First-principles data

Calculations on Cd3ZnIr2Sr2 (Pm, #6) with r2SCAN+rVV10 yield a cell volume per atom of 24.1 Å^3/atom. Calculations on TiScN (P-6m2, #187) with r²SCAN yield a cell volume per atom of 13.9 Å^3/atom.